Relaxed structures from a DFT study of Fe on Ga's site next to Li on Ga's site in GaN (P63mc)

They can include metastable forms and reference structures, such as a clean host or a free molecule. Learned potentials proposed many of the starting structures, and made any amorphous part.

A periodic cell (FeGa148LiN150, net moment 5 μB), relaxed in HSE06:
300
Lattice="15.9242 0 0 -7.9621 13.7908 0 0 0 15.534" pbc="T T T"
Fe 0.022 1.825 0.016
Ga 12.735 1.84 0.008
Ga -1.6 4.599 0.009
Ga 1.605 4.604 0.004
Ga 7.962 4.596 -0.001
Ga 11.144 4.598 0.001
Ga -3.187 7.356 0
Ga -0.001 7.357 0
Ga 3.187 7.357 -0.001
Ga 9.554 7.356 -0.001
Ga -4.777 10.114 0.001
Ga 1.592 10.113 -0.001
Ga 4.778 10.11 -0.001
Ga 7.963 10.112 0.002
Ga -6.37 12.843 0.025
Ga -0.001 12.868 -0.001
Ga 3.185 12.868 0.001
Ga 6.375 12.851 0.006
N -0.154 1.935 1.848
N 6.373 1.838 1.949
N 3.373 1.949 1.869
N -4.769 10.099 1.95
N -6.365 12.804 1.913
N -3.182 12.86 1.946
N 9.547 1.84 1.951
N 12.711 1.843 1.954
N -1.613 4.62 1.955
N 1.585 4.607 1.956
N 4.776 4.601 1.95
N 7.957 4.595 1.952
N 11.139 4.598 1.953
N -3.19 7.356 1.951
N -0.004 7.358 1.953
N 3.183 7.356 1.953
N 6.366 7.351 1.951
N 9.551 7.353 1.951
N -1.591 10.109 1.95
N 1.591 10.112 1.952
N 4.774 10.11 1.951
N 7.95 10.101 1.95
N -0.001 12.868 1.952
N 3.182 12.869 1.954
N 6.365 12.867 1.952
Li 1.519 0.806 2.613
Ga 4.815 0.877 2.613
Ga 7.965 0.913 2.591
Ga 11.13 0.914 2.593
Ga 14.284 0.902 2.593
Ga -0.021 3.726 2.601
Ga 3.172 3.729 2.623
Ga 6.368 3.676 2.591
Ga 9.549 3.678 2.59
Ga 12.728 3.682 2.593
Ga 4.777 6.445 2.593
Ga 7.961 6.437 2.588
Ga 11.142 6.439 2.589
Ga -1.602 6.453 2.595
Ga 1.588 6.452 2.594
Ga -3.189 9.195 2.589
Ga -0.001 9.197 2.59
Ga 3.184 9.196 2.59
Ga 6.369 9.194 2.589
Ga 9.553 9.199 2.581
Ga -1.595 11.943 2.588
Ga 1.591 11.949 2.59
Ga 4.777 11.946 2.59
Ga -4.807 11.959 2.577
Ga 7.992 11.963 2.577
N 4.778 0.918 4.546
N 7.96 0.92 4.542
N 11.143 0.92 4.544
N 14.329 0.925 4.533
N -0.008 3.686 4.539
N 6.367 3.678 4.542
N 9.552 3.677 4.542
N 12.735 3.68 4.543
N -1.596 6.44 4.546
N 1.59 6.439 4.545
N 4.776 6.437 4.543
N 7.96 6.435 4.541
N 11.145 6.436 4.542
N -3.186 9.194 4.543
N -0.001 9.195 4.542
N 3.184 9.195 4.542
N 6.368 9.194 4.542
N 9.553 9.194 4.537
N -4.778 11.952 4.537
N -1.593 11.952 4.54
N 1.591 11.952 4.542
N 4.775 11.953 4.542
N 7.961 11.953 4.536
N 1.587 0.941 4.569
N 3.183 3.688 4.552
Ga -6.37 12.911 5.144
Ga 0.024 1.83 5.166
Ga 3.154 1.827 5.164
Ga 6.366 1.839 5.182
Ga 9.552 1.839 5.18
Ga 12.739 1.841 5.178
Ga -1.599 4.6 5.182
Ga 1.586 4.6 5.185
Ga 4.778 4.599 5.185
Ga 7.96 4.598 5.178
Ga 11.143 4.599 5.18
Ga -3.19 7.359 5.18
Ga -0.004 7.358 5.182
Ga 3.184 7.358 5.18
Ga 6.37 7.358 5.178
Ga 9.552 7.359 5.175
Ga -4.782 10.121 5.171
Ga -1.596 10.114 5.177
Ga 1.591 10.114 5.179
Ga 4.778 10.115 5.177
Ga 7.964 10.122 5.17
Ga -3.194 12.866 5.176
Ga -0.003 12.87 5.177
Ga 3.185 12.871 5.179
Ga 6.377 12.871 5.169
N -0.011 1.847 7.135
N 3.193 1.846 7.134
N 6.372 1.84 7.132
N 9.554 1.839 7.133
N 12.737 1.84 7.131
N -1.596 4.6 7.133
N 1.589 4.599 7.135
N 4.778 4.6 7.134
N 7.962 4.597 7.131
N 11.146 4.597 7.133
N -3.186 7.355 7.133
N -0.001 7.356 7.134
N 3.184 7.356 7.133
N 6.369 7.356 7.131
N 9.553 7.355 7.129
N -4.778 10.112 7.127
N -1.592 10.113 7.13
N 1.592 10.113 7.131
N 4.776 10.114 7.131
N 7.961 10.113 7.126
N -6.37 12.869 7.125
N -3.184 12.871 7.13
N 0 12.871 7.13
N 3.184 12.872 7.132
N 6.368 12.874 7.125
Ga 1.591 0.92 7.743
Ga 4.775 0.921 7.762
Ga 7.962 0.918 7.766
Ga 11.147 0.919 7.767
Ga 14.332 0.921 7.763
Ga -0.004 3.677 7.768
Ga 3.185 3.676 7.765
Ga 6.37 3.678 7.766
Ga 9.554 3.678 7.767
Ga 12.738 3.677 7.768
Ga -1.595 6.437 7.769
Ga 1.591 6.437 7.768
Ga 4.778 6.438 7.767
Ga 7.962 6.437 7.765
Ga 11.145 6.437 7.766
Ga -3.187 9.196 7.763
Ga -0.001 9.195 7.767
Ga 3.185 9.196 7.767
Ga 6.371 9.196 7.763
Ga 9.554 9.196 7.76
Ga -4.783 11.953 7.755
Ga -1.594 11.952 7.763
Ga 1.592 11.952 7.766
Ga 4.78 11.954 7.763
Ga 7.966 11.955 7.755
N 1.593 0.92 9.71
N 4.78 0.919 9.717
N 7.965 0.918 9.719
N 11.149 0.92 9.722
N 14.33 0.918 9.72
N -0.001 3.679 9.723
N 3.184 3.681 9.722
N 6.371 3.678 9.719
N 9.555 3.677 9.721
N 12.741 3.676 9.725
N -1.592 6.434 9.723
N 1.592 6.436 9.722
N 4.778 6.437 9.72
N 7.962 6.435 9.719
N 11.147 6.434 9.72
N -3.184 9.192 9.717
N 0.001 9.193 9.72
N 3.185 9.194 9.72
N 6.369 9.193 9.717
N 9.554 9.192 9.715
N -4.776 11.949 9.712
N -1.59 11.95 9.716
N 1.594 11.952 9.719
N 4.778 11.952 9.718
N 7.959 11.951 9.713
Ga 0.002 1.837 10.343
Ga 3.185 1.837 10.342
Ga 6.372 1.838 10.35
Ga -4.778 10.112 10.349
Ga 7.963 10.113 10.349
Ga -6.369 12.869 10.339
Ga -3.184 12.868 10.345
Ga 9.556 1.838 10.355
Ga 12.742 1.837 10.358
Ga -1.591 4.596 10.359
Ga 1.591 4.598 10.353
Ga 4.779 4.598 10.351
Ga 7.963 4.597 10.355
Ga 11.147 4.597 10.356
Ga -3.185 7.355 10.355
Ga 0 7.356 10.356
Ga 3.185 7.356 10.355
Ga 6.371 7.356 10.353
Ga 9.555 7.356 10.353
Ga -1.593 10.112 10.353
Ga 1.593 10.113 10.355
Ga 4.779 10.113 10.353
Ga 0 12.87 10.353
Ga 3.186 12.87 10.354
Ga 6.371 12.87 10.351
N 0.003 1.836 12.304
N 3.189 1.839 12.301
N 6.375 1.839 12.304
N 9.558 1.837 12.309
N 12.746 1.835 12.318
N -1.587 4.592 12.319
N 1.59 4.596 12.312
N 4.781 4.598 12.305
N 7.964 4.596 12.309
N 11.15 4.594 12.31
N -3.183 7.352 12.308
N 0 7.354 12.31
N 3.185 7.354 12.309
N 6.371 7.354 12.307
N 9.555 7.353 12.307
N -4.777 10.108 12.301
N -1.592 10.111 12.306
N 1.593 10.112 12.308
N 4.778 10.113 12.307
N 7.963 10.109 12.301
N -6.369 12.864 12.294
N -3.182 12.867 12.297
N 0.002 12.87 12.307
N 3.186 12.87 12.308
N 6.37 12.872 12.308
Ga 1.597 0.908 12.915
Ga 4.785 0.912 12.924
Ga 7.965 0.917 12.941
Ga 11.149 0.916 12.945
Ga 14.341 0.915 12.942
Ga 0.005 3.668 12.942
Ga 3.188 3.681 12.928
Ga 6.372 3.676 12.941
Ga 9.556 3.676 12.944
Ga 12.74 3.676 12.948
Ga -1.591 6.435 12.945
Ga 1.592 6.437 12.944
Ga 4.779 6.437 12.942
Ga 7.963 6.436 12.943
Ga 11.147 6.435 12.944
Ga -3.185 9.193 12.941
Ga 0 9.194 12.943
Ga 3.186 9.194 12.943
Ga 6.372 9.193 12.942
Ga 9.555 9.193 12.942
Ga -4.775 11.947 12.934
Ga -1.592 11.949 12.94
Ga 7.964 11.947 12.937
Ga 1.593 11.951 12.943
Ga 4.778 11.95 12.943
N 1.591 0.912 14.873
N 4.784 0.912 14.879
N 7.963 0.917 14.895
N 11.149 0.917 14.898
N 14.344 0.914 14.919
N 0.01 3.668 14.921
N 3.186 3.684 14.884
N 6.369 3.675 14.896
N 9.554 3.676 14.898
N 12.741 3.675 14.902
N -1.591 6.433 14.898
N 1.593 6.436 14.899
N 4.777 6.435 14.897
N 7.962 6.434 14.896
N 11.147 6.434 14.897
N -3.183 9.191 14.893
N 0.001 9.192 14.896
N 3.184 9.193 14.896
N 6.368 9.191 14.894
N 9.555 9.193 14.894
N -4.77 11.947 14.878
N -1.59 11.95 14.894
N 4.776 11.95 14.897
N 7.957 11.945 14.881
N 1.593 11.951 14.897
Ga 3.186 1.834 15.463
Ga 6.37 1.835 15.527
Ga 9.554 1.837 15.532
Ga 4.78 4.597 15.528
Ga 6.371 7.355 15.532
Ga -1.594 10.111 15.531
Ga -3.188 12.863 15.527

A periodic cell (FeGa148LiN150, charge -1, net moment 4 μB), relaxed in HSE06:
300
Lattice="15.9242 0 0 -7.9621 13.7908 0 0 0 15.534" pbc="T T T"
Fe 0.031 1.821 0.006
Ga 3.195 1.843 0.036
Ga 6.363 1.835 0.005
Ga 9.552 1.837 0.001
Ga 12.741 1.837 0.005
Ga -1.591 4.596 0.005
Ga 1.607 4.597 0.004
Ga 4.774 4.593 0.006
Ga 7.959 4.595 0.002
Ga 11.147 4.597 0.002
Ga -3.185 7.357 0.001
Ga 0.002 7.355 0.002
Ga 3.188 7.355 0
Ga 6.369 7.355 0.002
Ga 9.554 7.358 0.002
Ga -4.778 10.121 0.005
Ga -1.594 10.115 0.001
Ga 1.592 10.113 0
Ga 4.779 10.11 0
Ga 7.963 10.117 0.006
Ga -6.369 12.861 0.036
Ga -3.191 12.875 0
Ga -0.003 12.871 0.001
Ga 3.185 12.869 0.002
Ga 6.377 12.858 0.004
N -0.18 1.943 1.849
N 3.252 1.884 1.92
N -6.376 12.79 1.92
N -3.183 12.87 1.948
N 6.388 1.837 1.952
N 9.554 1.839 1.953
N 12.72 1.839 1.955
N -1.603 4.613 1.955
N 1.595 4.606 1.953
N 4.784 4.617 1.954
N 7.963 4.598 1.953
N 11.146 4.597 1.955
N -3.185 7.355 1.953
N 0.001 7.358 1.955
N 3.185 7.359 1.953
N 6.369 7.355 1.953
N 9.554 7.353 1.953
N -4.767 10.098 1.952
N -1.59 10.113 1.953
N 1.592 10.113 1.953
N 4.773 10.11 1.953
N 7.948 10.097 1.954
N 0.001 12.869 1.953
N 3.183 12.868 1.955
N 6.363 12.864 1.953
Li 1.731 0.839 2.611
Ga 4.748 0.935 2.573
Ga 7.959 0.919 2.589
Ga 11.135 0.915 2.592
Ga 14.294 0.893 2.604
Ga 3.19 3.644 2.58
Ga 0.004 3.723 2.604
Ga 6.362 3.674 2.582
Ga 9.551 3.677 2.588
Ga 12.737 3.678 2.592
Ga -1.595 6.448 2.593
Ga 1.598 6.438 2.59
Ga 4.779 6.436 2.59
Ga 7.96 6.436 2.587
Ga 11.145 6.438 2.588
Ga -3.186 9.197 2.589
Ga -0.001 9.197 2.589
Ga 3.184 9.194 2.59
Ga 6.37 9.192 2.59
Ga 9.553 9.202 2.582
Ga 4.778 11.945 2.59
Ga -4.806 11.969 2.573
Ga -1.603 11.958 2.586
Ga 1.589 11.951 2.589
Ga 7.994 11.964 2.58
N 4.778 0.921 4.538
N 7.963 0.919 4.544
N 11.143 0.919 4.545
N 14.324 0.92 4.543
N -0.005 3.684 4.543
N 3.186 3.685 4.542
N 6.37 3.679 4.539
N 9.554 3.677 4.543
N 12.737 3.678 4.544
N -1.594 6.438 4.545
N 1.591 6.439 4.544
N 4.777 6.439 4.545
N 7.962 6.436 4.542
N 11.146 6.436 4.543
N -3.185 9.193 4.544
N -0.001 9.195 4.543
N 3.183 9.195 4.544
N 6.366 9.192 4.545
N 9.553 9.193 4.539
N 7.956 11.946 4.542
N -4.779 11.951 4.538
N -1.593 11.952 4.541
N 1.591 11.952 4.543
N 4.773 11.951 4.544
N 1.578 0.928 4.599
Ga 3.151 1.825 5.147
Ga -6.375 12.907 5.147
Ga 0.025 1.824 5.165
Ga 6.358 1.836 5.169
Ga 9.55 1.838 5.179
Ga 12.739 1.839 5.18
Ga -1.593 4.597 5.18
Ga 1.599 4.592 5.174
Ga 4.772 4.593 5.172
Ga 7.958 4.596 5.174
Ga 11.145 4.598 5.178
Ga -3.187 7.358 5.179
Ga 0 7.356 5.178
Ga 3.185 7.355 5.178
Ga 6.369 7.355 5.177
Ga 9.553 7.359 5.174
Ga -4.781 10.124 5.169
Ga -1.596 10.117 5.175
Ga 1.591 10.114 5.178
Ga 4.777 10.113 5.178
Ga 7.963 10.119 5.172
Ga -3.196 12.877 5.164
Ga -0.005 12.872 5.175
Ga 3.184 12.87 5.178
Ga 6.376 12.868 5.174
N -0.016 1.847 7.14
N 3.192 1.845 7.132
N 6.372 1.84 7.128
N 9.554 1.839 7.133
N 12.734 1.84 7.133
N -1.596 4.6 7.133
N 1.59 4.599 7.131
N 4.779 4.6 7.129
N 7.963 4.597 7.13
N 11.146 4.597 7.133
N -3.186 7.355 7.133
N -0.001 7.356 7.133
N 3.184 7.356 7.132
N 6.37 7.355 7.132
N 9.554 7.354 7.13
N -4.777 10.11 7.128
N -1.593 10.113 7.13
N 1.591 10.113 7.132
N 4.775 10.113 7.132
N 7.96 10.11 7.129
N -6.372 12.861 7.132
N -3.185 12.871 7.126
N 0 12.871 7.13
N 3.183 12.871 7.133
N 6.366 12.872 7.131
Ga 1.592 0.919 7.734
Ga 4.773 0.922 7.755
Ga 7.959 0.92 7.763
Ga 11.145 0.919 7.767
Ga 14.332 0.921 7.765
Ga -0.002 3.676 7.765
Ga 3.186 3.674 7.759
Ga 6.368 3.677 7.761
Ga 9.553 3.678 7.766
Ga 12.739 3.677 7.768
Ga -1.594 6.437 7.767
Ga 1.592 6.434 7.765
Ga 4.777 6.435 7.764
Ga 7.962 6.435 7.765
Ga 11.146 6.436 7.766
Ga -3.187 9.196 7.763
Ga -0.002 9.195 7.766
Ga 3.184 9.194 7.767
Ga 6.37 9.194 7.764
Ga 9.554 9.195 7.761
Ga -4.782 11.954 7.755
Ga -1.597 11.954 7.761
Ga 1.59 11.953 7.766
Ga 4.778 11.953 7.765
Ga 7.966 11.953 7.759
N 1.592 0.919 9.705
N 4.78 0.918 9.713
N 7.963 0.919 9.718
N 11.147 0.919 9.722
N 14.328 0.918 9.721
N -0.001 3.681 9.721
N 3.185 3.681 9.716
N 6.371 3.678 9.716
N 9.555 3.677 9.721
N 12.74 3.677 9.723
N -1.593 6.435 9.722
N 1.592 6.437 9.72
N 4.777 6.437 9.719
N 7.962 6.435 9.719
N 11.147 6.435 9.721
N -3.184 9.192 9.718
N 0 9.193 9.72
N 3.184 9.194 9.721
N 6.369 9.193 9.719
N 9.554 9.192 9.716
N -4.775 11.949 9.713
N 7.959 11.95 9.716
N -1.591 11.951 9.716
N 1.592 11.952 9.72
N 4.776 11.951 9.72
Ga 0.004 1.836 10.344
Ga 3.184 1.837 10.34
Ga -6.369 12.872 10.34
Ga -3.186 12.872 10.348
Ga 6.368 1.838 10.351
Ga 9.554 1.838 10.356
Ga 12.741 1.837 10.358
Ga -1.591 4.596 10.358
Ga 1.594 4.596 10.353
Ga 4.777 4.596 10.352
Ga 7.961 4.596 10.355
Ga 11.147 4.597 10.357
Ga -3.185 7.356 10.356
Ga 0 7.355 10.356
Ga 3.185 7.354 10.355
Ga 6.369 7.355 10.355
Ga 9.554 7.356 10.355
Ga -4.778 10.114 10.351
Ga -1.594 10.114 10.354
Ga 1.592 10.113 10.356
Ga 4.778 10.113 10.355
Ga 7.962 10.113 10.352
Ga -0.002 12.871 10.354
Ga 3.185 12.87 10.356
Ga 6.37 12.87 10.353
N 0.003 1.837 12.3
N 3.188 1.84 12.293
N 6.372 1.839 12.303
N 9.556 1.838 12.309
N 12.742 1.837 12.314
N -1.59 4.595 12.314
N 1.592 4.597 12.306
N 4.78 4.597 12.304
N 7.963 4.596 12.309
N 11.149 4.596 12.311
N -3.184 7.353 12.309
N 0.001 7.355 12.309
N 3.185 7.354 12.308
N 6.37 7.354 12.308
N 9.555 7.354 12.309
N -4.777 10.11 12.303
N -1.592 10.113 12.307
N 1.592 10.113 12.309
N 4.778 10.113 12.308
N 7.963 10.11 12.304
N -6.369 12.868 12.293
N -3.183 12.87 12.298
N 0 12.871 12.307
N 3.185 12.87 12.309
N 6.369 12.871 12.306
Ga 1.602 0.914 12.931
Ga 4.776 0.918 12.94
Ga 7.96 0.919 12.945
Ga 11.148 0.918 12.947
Ga 14.34 0.917 12.941
Ga 0.006 3.671 12.941
Ga 3.187 3.674 12.941
Ga 6.368 3.676 12.946
Ga 9.554 3.677 12.946
Ga 12.741 3.676 12.948
Ga -1.591 6.435 12.947
Ga 1.593 6.434 12.946
Ga 4.778 6.433 12.945
Ga 7.962 6.435 12.946
Ga 11.147 6.436 12.946
Ga -3.186 9.195 12.945
Ga -0.001 9.194 12.946
Ga 3.186 9.193 12.945
Ga 6.372 9.194 12.945
Ga 9.555 9.195 12.946
Ga -4.777 11.953 12.94
Ga -1.596 11.953 12.944
Ga 1.591 11.952 12.946
Ga 4.779 11.951 12.946
Ga 7.966 11.951 12.942
N 1.598 0.916 14.874
N 4.782 0.915 14.88
N 7.963 0.919 14.895
N 11.148 0.918 14.899
N 14.335 0.912 14.902
N 0.007 3.678 14.902
N 3.186 3.684 14.882
N 6.37 3.676 14.897
N 9.556 3.677 14.899
N 12.742 3.676 14.901
N -1.591 6.435 14.899
N 1.593 6.438 14.898
N 4.778 6.436 14.896
N 7.963 6.435 14.898
N 11.148 6.435 14.899
N -3.184 9.193 14.895
N 0 9.193 14.898
N 3.184 9.194 14.897
N 6.369 9.192 14.896
N 9.555 9.194 14.897
N -4.772 11.95 14.88
N 4.775 11.949 14.898
N 7.957 11.947 14.882
N -1.591 11.951 14.895
N 1.592 11.952 14.898

A periodic cell (FeGa148LiN150, charge -2, net moment 5 μB), relaxed in HSE06:
300
Lattice="15.9242 0 0 -7.9621 13.7908 0 0 0 15.534" pbc="T T T"
Ga 9.552 1.838 0
Ga -3.186 7.357 0
Ga 6.369 7.355 -0.001
Ga 1.592 10.113 -0.001
N -0.01 1.844 1.972
N 3.201 1.847 1.961
N 6.375 1.84 1.953
N 9.554 1.84 1.956
N 12.733 1.839 1.951
N -1.596 4.602 1.952
N 1.594 4.601 1.952
N 4.781 4.601 1.953
N 7.963 4.598 1.953
N 11.146 4.597 1.953
N -3.186 7.355 1.956
N 0 7.357 1.954
N 3.186 7.357 1.955
N 6.371 7.354 1.956
N 9.554 7.353 1.953
N -4.776 10.107 1.953
N -1.592 10.112 1.955
N 1.592 10.113 1.955
N 4.776 10.111 1.955
N 7.96 10.107 1.953
N -6.369 12.853 1.961
N -3.183 12.87 1.952
N 0.001 12.871 1.955
N 3.183 12.87 1.954
N 6.367 12.868 1.952
Ga 1.593 0.919 2.547
Ga 4.776 0.922 2.582
Ga 7.961 0.92 2.587
Ga 11.148 0.92 2.586
Ga 14.335 0.921 2.579
Ga 0 3.673 2.579
Ga 3.186 3.674 2.581
Ga 6.368 3.677 2.585
Ga 9.555 3.678 2.587
Ga 12.742 3.676 2.583
Ga -1.593 6.434 2.586
Ga 1.592 6.432 2.585
Ga 4.778 6.434 2.587
Ga 7.962 6.435 2.588
Ga 11.147 6.435 2.587
Ga -3.186 9.194 2.587
Ga -0.001 9.193 2.588
Ga 3.185 9.193 2.589
Ga 6.371 9.194 2.587
Ga 9.554 9.195 2.585
Ga -4.78 11.952 2.583
Ga -1.596 11.954 2.585
Ga 1.592 11.953 2.588
Ga 4.78 11.953 2.585
Ga 7.965 11.953 2.581
N 1.595 0.918 4.525
N 4.782 0.918 4.54
N 7.963 0.919 4.542
N 11.145 0.919 4.541
N 14.327 0.917 4.539
N -0.001 3.683 4.539
N 3.186 3.681 4.539
N 6.371 3.678 4.541
N 9.554 3.678 4.543
N 12.738 3.678 4.539
N -1.593 6.437 4.541
N 1.592 6.439 4.54
N 4.778 6.437 4.542
N 7.962 6.435 4.543
N 11.146 6.435 4.543
N -3.184 9.193 4.542
N 0 9.194 4.543
N 3.184 9.194 4.544
N 6.369 9.193 4.542
N 9.554 9.192 4.541
N -4.774 11.948 4.54
N 7.959 11.949 4.539
N -1.591 11.951 4.541
N 1.592 11.951 4.543
N 4.774 11.95 4.54
Ga 0.005 1.836 5.162
Ga 3.181 1.836 5.167
Ga 6.367 1.838 5.178
Ga 9.554 1.838 5.179
Ga 12.741 1.838 5.176
Ga -1.591 4.595 5.176
Ga 1.592 4.596 5.174
Ga 4.775 4.595 5.177
Ga 7.961 4.596 5.18
Ga 11.148 4.596 5.179
Ga -3.185 7.355 5.179
Ga 0 7.354 5.178
Ga 3.184 7.354 5.178
Ga 6.369 7.355 5.179
Ga 9.554 7.356 5.18
Ga -4.778 10.115 5.178
Ga -1.594 10.114 5.179
Ga 1.592 10.113 5.179
Ga 4.778 10.114 5.178
Ga 7.962 10.115 5.177
Ga -6.369 12.876 5.167
Ga -3.186 12.872 5.175
Ga -0.002 12.871 5.179
Ga 3.186 12.871 5.178
Ga 6.37 12.872 5.174
N 0 1.838 7.115
N 3.184 1.838 7.118
N 6.37 1.84 7.128
N 9.554 1.839 7.131
N 12.737 1.84 7.127
N -1.595 4.598 7.127
N 1.592 4.599 7.123
N 4.779 4.598 7.128
N 7.962 4.597 7.132
N 11.146 4.597 7.132
N -3.185 7.355 7.131
N -0.001 7.356 7.13
N 3.185 7.355 7.131
N 6.369 7.355 7.132
N 9.554 7.355 7.132
N -4.778 10.112 7.128
N -1.593 10.113 7.131
N 1.592 10.113 7.132
N 4.777 10.113 7.131
N 7.962 10.111 7.128
N -6.37 12.872 7.118
N -3.184 12.87 7.124
N 0 12.871 7.131
N 3.184 12.871 7.13
N 6.368 12.87 7.123
Ga 1.591 0.92 7.778
Ga 4.771 0.92 7.769
Ga 7.959 0.921 7.771
Ga 11.149 0.92 7.77
Ga 14.337 0.92 7.766
Ga 0.002 3.672 7.766
Ga 3.182 3.672 7.768
Ga 6.366 3.676 7.772
Ga 9.554 3.677 7.771
Ga 12.742 3.676 7.771
Ga -1.592 6.433 7.77
Ga 1.592 6.431 7.769
Ga 4.776 6.433 7.771
Ga 7.961 6.436 7.771
Ga 11.147 6.436 7.771
Ga -3.188 9.196 7.771
Ga -0.002 9.193 7.77
Ga 3.185 9.193 7.77
Ga 6.372 9.196 7.771
Ga 9.554 9.197 7.772
Ga -4.781 11.957 7.769
Ga -1.597 11.954 7.771
Ga 1.592 11.953 7.77
Ga 4.781 11.954 7.769
Ga 7.965 11.956 7.768
N 1.591 0.92 9.709
N 4.779 0.916 9.707
N 7.962 0.92 9.72
N 11.145 0.919 9.719
N 14.327 0.915 9.704
N 0.001 3.683 9.704
N 3.183 3.682 9.705
N 6.368 3.677 9.721
N 9.554 3.678 9.722
N 12.74 3.677 9.72
N -1.593 6.437 9.719
N 1.592 6.439 9.718
N 4.777 6.436 9.72
N 7.962 6.436 9.722
N 11.146 6.436 9.722
N -3.186 9.194 9.72
N -0.001 9.194 9.721
N 3.184 9.194 9.721
N 6.369 9.193 9.72
N 9.554 9.195 9.722
N -4.773 11.952 9.707
N -1.591 11.951 9.72
N 1.591 11.952 9.721
N 4.774 11.95 9.718
N 7.957 11.951 9.706
Ga 0.006 1.835 10.401
Ga 3.175 1.834 10.402
Ga 6.357 1.833 10.366
Ga 9.554 1.837 10.36
Ga 12.75 1.834 10.363
Ga -1.583 4.59 10.363
Ga 1.592 4.588 10.357
Ga 4.766 4.59 10.366
Ga 7.958 4.595 10.361
Ga 11.15 4.595 10.36
Ga -3.184 7.356 10.36
Ga 0 7.352 10.359
Ga 3.184 7.352 10.359
Ga 6.367 7.356 10.36
Ga 9.554 7.36 10.361
Ga -4.779 10.126 10.366
Ga -1.595 10.115 10.359
Ga 1.592 10.113 10.358
Ga 4.779 10.115 10.359
Ga 7.962 10.126 10.366
Ga -6.371 12.881 10.403
Ga -3.194 12.876 10.36
Ga -0.003 12.872 10.359
Ga 3.187 12.872 10.359
Ga 6.377 12.875 10.357
N 6.389 1.835 12.312
N 9.553 1.837 12.311
N 12.714 1.836 12.309
N -0.081 1.885 12.283
N 3.257 1.882 12.284
N -1.603 4.62 12.309
N 1.594 4.606 12.304
N 4.784 4.617 12.312
N 7.963 4.598 12.312
N 11.145 4.598 12.311
N -3.185 7.357 12.311
N 0.001 7.36 12.311
N 3.184 7.36 12.311
N 6.368 7.356 12.311
N 9.554 7.354 12.312
N -4.764 10.098 12.312
N -1.589 10.113 12.311
N 1.592 10.113 12.311
N 4.772 10.112 12.31
N 7.948 10.096 12.312
N -6.371 12.787 12.284
N -3.18 12.868 12.308
N 0.002 12.868 12.311
N 3.181 12.868 12.311
N 6.362 12.865 12.304
Li 1.586 0.923 12.932
Ga 4.74 0.935 12.932
Ga 7.96 0.92 12.946
Ga 11.146 0.92 12.946
Ga 14.361 0.932 12.929
Ga 0.004 3.646 12.929
Ga 3.18 3.64 12.931
Ga 6.359 3.672 12.938
Ga 9.554 3.676 12.943
Ga 12.749 3.672 12.937
Ga -1.593 6.436 12.946
Ga 1.592 6.425 12.943
Ga 4.776 6.435 12.945
Ga 7.96 6.436 12.943
Ga 11.148 6.437 12.943
Ga -3.186 9.195 12.946
Ga -0.001 9.194 12.946
Ga 3.184 9.194 12.945
Ga 6.369 9.194 12.945
Ga 9.554 9.205 12.938
Ga -4.81 11.976 12.932
Ga -1.603 11.958 12.944
Ga 1.592 11.952 12.946
Ga 4.786 11.957 12.943
Ga 7.991 11.975 12.931
N 4.787 0.919 14.899
N 7.964 0.918 14.902
N 11.136 0.918 14.902
N 14.299 0.899 14.889
N 0.001 3.715 14.889
N 3.19 3.686 14.899
N 6.372 3.679 14.898
N 9.554 3.678 14.9
N 12.738 3.678 14.897
N -1.597 6.445 14.902
N 1.596 6.446 14.9
N 4.779 6.44 14.902
N 7.962 6.435 14.9
N 11.146 6.436 14.9
N -3.183 9.192 14.902
N 0 9.196 14.901
N 3.183 9.195 14.901
N 6.367 9.19 14.902
N 9.554 9.191 14.898
N -4.772 11.943 14.899
N 4.77 11.944 14.9
N 7.957 11.943 14.899
N -1.591 11.951 14.9
N 1.591 11.951 14.901
N 1.595 0.918 15.011
Fe 0.024 1.824 15.489
Ga 3.165 1.828 15.509
Ga 6.363 1.836 15.527
Ga 12.743 1.833 15.525
Ga -1.586 4.596 15.525
Ga 1.595 4.593 15.522
Ga 4.771 4.593 15.526
Ga 7.96 4.596 15.53
Ga 11.15 4.595 15.529
Ga 0.001 7.353 15.531
Ga 3.185 7.355 15.532
Ga 9.554 7.358 15.53
Ga -4.779 10.12 15.527
Ga -1.595 10.116 15.532
Ga 4.777 10.112 15.532
Ga 7.962 10.12 15.526
Ga -6.37 12.893 15.509
Ga -3.195 12.877 15.523
Ga -0.003 12.872 15.532
Ga 3.186 12.871 15.531
Ga 6.374 12.87 15.521
